According to hybrid DFT (HSE06), a (010) thin film of CdAs (thickness t ≈ 8 Å) has an electron affinity of 3.66 eV.
According to DFT-LDA, the (11-20) surface of Al4P3As (space group R3m) (5.9 Å film) has an electron affinity of 5.32 eV.